Computed values

Task: estimate the ωB97M-V/SMD//B3LYP-D4 result for the aqueous cleavage of the Si-N bond of SiF3-N(SiH3)2 (a cluster model of silicon nitride) by HF2⁻ (2 further explicit waters, etchant at 1 mol/L, associative path) (remark: this method missed its lab check).
Answer: electronic energy of the third intermediate relative to the separated reactants (adduct) -143.9 kJ/mol, electronic energy of the fourth transition state relative to the separated reactants (Si-N breaks) -117.7 kJ/mol and electronic energy of the product complex relative to the separated reactants -149.7 kJ/mol

Task: estimate the ωB97M-V/SMD//B3LYP-D4 result for aqueous Si–N bond cleavage in Si(NH2)3-NHSiH3 (Si3N4 cluster model) by H2O with the assistance of H3PO4 (associative pathway, 3 additional explicit waters, etchant concentration 1 mol/L) (remark: this method missed its lab check).
Answer: electronic energy of the third intermediate relative to the separated reactants (adduct) -126.0 kJ/mol and electronic energy of the fifth transition state relative to the separated reactants (Si-N breaks) -93.3 kJ/mol

Q: What does ωB97M-V/SMD//B3LYP-D4 give for neutral Si–O bond hydrolysis in Si(OH)3–OSi(OSiH3)3 (SiO2 cluster model) in water (model with 3 extra explicit waters, reacting associatively in pure water) (remark: this method missed its lab check)?
A: The electronic energy of the third intermediate relative to the separated reactants (adduct) is 8.1 kJ/mol, the electronic energy of the fourth transition state relative to the separated reactants (Si-O breaks) is 10.8 kJ/mol and the electronic energy of the product complex relative to the separated reactants is -27.3 kJ/mol.

Q: What does ωB97M-V/SMD//B3LYP-D4 give for aqueous-phase scission of the zirconium–oxygen bond in Zr(OH)3-OZr(OH)3 (a molecular model for ZrO2) by H3PO4 (1 further explicit water, etchant at 1 M, pathway in which the metal is attacked first by the new group) (remark: this method missed its lab check; includes the metal's uptake of water; the metal may hold too few waters; forms with a further bridge, which can be much lower, were left out)?
A: The electronic energy of the third intermediate relative to the separated reactants (with the bond whole and a new group other than water on the metal) is -183.8 kJ/mol, the electronic energy of the fourth transition state relative to the separated reactants (Zr-O breaks) is -144.0 kJ/mol and the electronic energy of the product complex relative to the separated reactants is -142.1 kJ/mol.

Q: What does ωB97M-V/SMD//B3LYP-D4 give for HF2⁻-mediated Zr–O bond scission in the ZrO2 model cluster Zr(OH)3-OZr(OH)3 in water (2 added explicit waters, c(etchant) = 1 mol/L, via initial addition of the new group to the metal) (remark: this method missed its lab check; includes the metal's uptake of water; the metal may hold too few waters; forms with a further bridge, which can be much lower, were left out)?
A: The electronic energy of the third intermediate relative to the separated reactants (with the bond whole and a new group other than water on the metal) is -221.7 kJ/mol, the electronic energy of the fourth transition state relative to the separated reactants (Zr-O breaks) is -165.5 kJ/mol and the electronic energy of the product complex relative to the separated reactants is -175.1 kJ/mol.